DFT results

RbScTe2 (No. 166); HSE06; calculated band gap 1.59 eV
MgWN2 (No. 11); HSE06; calculated band gap 0.00 eV